At the r2SCAN level, Al₂Co₃Mo₃ in R32 (at 4 GPa) shows a frequency of the lowest Γ-point optical mode (negative values denote imaginary frequencies) of 83.57 cm-1.
According to r2SCAN, In₂Te in R-3m has a frequency of the lowest Γ-point optical mode (negative values denote imaginary frequencies) of 44.69 cm-1.
According to HSE06, AgCuLa₂ in P4/mmm has a frequency of the lowest Γ-point optical mode (negative values denote imaginary frequencies) of 62.43 cm-1.
At the HSE06 level, Au₆Nb₂Ta in R-3m (at 8 GPa) shows a frequency of the lowest Γ-point optical mode (negative values denote imaginary frequencies) of 52.50 cm-1.
According to LDA, Ag₂HgSe₃SiTe in Cm has a frequency of the lowest Γ-point optical mode (negative values denote imaginary frequencies) of 18.38 cm-1.
At the HSE06 level, AgGaSe₃Zn in Cm shows a frequency of the lowest Γ-point optical mode (negative values denote imaginary frequencies) of 39.47 cm-1.
According to r2SCAN, AsCsSTe in R3m has a frequency of the lowest Γ-point optical mode (negative values denote imaginary frequencies) of -51.63 cm-1, an average high-frequency dielectric constant of 11.13 and a static refractive index n(0) averaged over directions of 3.337.
At the SevenNet-0 (machine-learned potential) level, InO₁₂Y₇ in Pm shows a frequency of the lowest Γ-point optical mode (negative values denote imaginary frequencies) of -74.31 cm-1.
At the PBEsol level, beta-Ga₂O₃ in C2/m shows a frequency of the lowest Γ-point optical mode (negative values denote imaginary frequencies) of 106.0 cm-1, an average high-frequency dielectric constant of 4.178 and a static refractive index n(0) averaged over directions of 2.044. Experiment gives Ga2O3 (C2/m) an electronic permittivity of 3.6 (β) and a refractive index of 1.88 (single crystal, at 980 nm, higher of two values).
At the PET-OMat-S+D3(BJ) (machine-learned potential) level, CdCs₂La₂Se₆Zn in Amm2 shows a frequency of the lowest Γ-point optical mode (negative values denote imaginary frequencies) of 27.82 cm-1.
At the PET-OMAD-S+D3(BJ) (machine-learned potential) level, Br₃I in P-1 shows a frequency of the lowest Γ-point optical mode (negative values denote imaginary frequencies) of 39.89 cm-1.
At the HISS level, AlPd₂ in I4/mmm shows a frequency of the lowest Γ-point optical mode (negative values denote imaginary frequencies) of 116.0 cm-1.
According to PBEsol, AcInS2 in P21/m has a frequency of the lowest Γ-point optical mode (negative values denote imaginary frequencies) of 50.30 cm-1, an average high-frequency dielectric constant of 10.28 and a static refractive index n(0) averaged over directions of 3.206.
According to PBEsol, Cd3STe2 in Imm2 (-3% biaxial strain in the (001) plane) has a frequency of the lowest Γ-point optical mode (negative values denote imaginary frequencies) of 33.33 cm-1.
According to HISS, Au₂SSnTe₂ in P3m1 has a frequency of the lowest Γ-point optical mode (negative values denote imaginary frequencies) of -127.4 cm-1.
According to rev-vdW-DF2, HfS₂Se₂Sn in Pm has a frequency of the lowest Γ-point optical mode (negative values denote imaginary frequencies) of 46.89 cm-1.
At the vdW-DF level, In₂Rh₂Sn in P-3m1 shows a frequency of the lowest Γ-point optical mode (negative values denote imaginary frequencies) of 92.49 cm-1.
According to r2SCAN, ordered GaAs₀.₅Sb₀.₅ in P-4m2 (+2.25% biaxial strain in the (001) plane) has a frequency of the lowest Γ-point optical mode (negative values denote imaginary frequencies) of 61.59 cm-1, a lattice thermal conductivity at 300 K, averaged over x, y and z of 19.32 W/(m K), a phonon thermal conductivity perpendicular to the c-axis at 300 K of 20.84 W/(m K), a c-axis κ_lat at 300 K of 16.26 W/(m K) and a directionally averaged lattice thermal conductivity at 300 K without isotope scattering of 19.70 W/(m K).
According to MACE-MPA-0 (machine-learned potential), Au₂LaZn₂ in I4/mmm (+1% uniaxial strain along [001]) has a frequency of the lowest Γ-point optical mode (negative values denote imaginary frequencies) of 51.08 cm-1.
According to HSE06, BaPdPt2O6 in Cmmm has a frequency of the lowest Γ-point optical mode (negative values denote imaginary frequencies) of 78.88 cm-1.
At the PBEsol level, KNbO3 in R-3 shows a frequency of the lowest Γ-point optical mode (negative values denote imaginary frequencies) of 114.3 cm-1, a lattice thermal conductivity at 300 K, averaged over x, y and z of 3.596 W/(m K), a phonon thermal conductivity perpendicular to the c-axis at 300 K of 4.434 W/(m K), a c-axis κ_lat at 300 K of 1.920 W/(m K) and a directionally averaged lattice thermal conductivity at 300 K without isotope scattering of 3.602 W/(m K). In experiments on KNbO3 (orthorhombic, Amm2), the thermal conductivity is 4 W/(m K).
At the PBEsol level, BCo₂In₂La in P4/mmm shows a frequency of the lowest Γ-point optical mode (negative values denote imaginary frequencies) of 91.59 cm-1.
At the r2SCAN level, KLuO₂ in P6₃/mmc shows a frequency of the lowest Γ-point optical mode (negative values denote imaginary frequencies) of 42.34 cm-1, an average high-frequency dielectric constant of 3.433, a static refractive index n(0) averaged over directions of 1.853 and a double refraction (n_e − n_o) of -0.140.
According to N12, GaAl3P2Bi2 in R3m has a frequency of the lowest Γ-point optical mode (negative values denote imaginary frequencies) of 29.05 cm-1.
According to MACE-MPA-0 (machine-learned potential), AuCuIn₄Sc₆ in I4/mmm (-1.5% biaxial strain in the (001) plane) has a frequency of the lowest Γ-point optical mode (negative values denote imaginary frequencies) of 27.70 cm-1.
At the PBEsol level, Ag₂Cl₆KY in R-3 (on the lattice of KAg2BiCl6) shows a frequency of the lowest Γ-point optical mode (negative values denote imaginary frequencies) of 30.23 cm-1, an average high-frequency dielectric constant of 2.948, a static refractive index n(0) averaged over directions of 1.717 and a double refraction (n_e − n_o) of -0.224.
According to optPBE-vdW, AuClINa in R3m has a frequency of the lowest Γ-point optical mode (negative values denote imaginary frequencies) of 48.24 cm-1.
At the MACE-MPA-0 (machine-learned potential) level, hexagonal Gd₂O₂S in P-3m1 shows a frequency of the lowest Γ-point optical mode (negative values denote imaginary frequencies) of 100.3 cm-1.
At the PET-OMat-S (machine-learned potential) level, CaSbY in P4/nmm shows a frequency of the lowest Γ-point optical mode (negative values denote imaginary frequencies) of 75.01 cm-1.
According to PBEsol, Al₂CuHf₂Ni₃ in P-4m2 has a frequency of the lowest Γ-point optical mode (negative values denote imaginary frequencies) of 65.87 cm-1, a 300 K lattice-scattering resistivity in the basal plane of 37.73 uOhm cm, a phonon-induced electrical resistivity in the c direction at 300 K of 37.36 uOhm cm, a λ_ep of 0.590 and a mean free path l_e of conduction electrons at 300 K of 3.424 nm.
According to rVV10, S₂Se₂SnV in P-3m1 (-1% biaxial strain in the (0001) plane) has a frequency of the lowest Γ-point optical mode (negative values denote imaginary frequencies) of 27.85 cm-1.
At the PBEsol level, BeCd3Te4 in R3m shows a frequency of the lowest Γ-point optical mode (negative values denote imaginary frequencies) of 24.03 cm-1.